[r2SCAN] (1 1 0)-oriented CsCl2 surface in I4/mmm, t_film = 10.0 Å: electron affinity = 3.5 eV
[HSE12] Cd2ZnSe3, (110) film, about 8 Å thick ({21-30} on the underlying hexagonal axes): electron affinity = 3.7 eV
[AM05] (0 1 0)-oriented P4N6O surface in Pnnm, t_film = 3.4 Å: electron affinity = 4.8 eV
[r2SCAN] (1 0 0)-oriented CaCs2I4 surface in I4/mmm, t_film = 6.0 Å: electron affinity = 1.3 eV